[rev-vdW-DF2] CH3C(O)CHCCH2(ads) on Mo(321) (remark: this method missed its lab check): Ead (negative = bound) = -4.66 eV, formation energy relative to CH4(g), H2O(g) and H2(g) = 2.61 eV
[rev-vdW-DF2//r²SCAN+rVV10] Si(111):H (1 H per top Si), etch step (*Si)GeH3 + H(g) → *Si• + GeH4(g) (H• breaking the last Ge-Si back bond, from the Ge side), simulation box with 1.15 nm² in-plane area (remark: not checked against measurements): E_ads of the reactant (negative if bound) = -0.06 eV, energy of the separated products relative to the separated reactants = -0.89 eV, reaction energy ΔEr (free reactants to adsorbed products, desorption excluded) = -1.10 eV, desorption energy E_des of the volatile product = 0.21 eV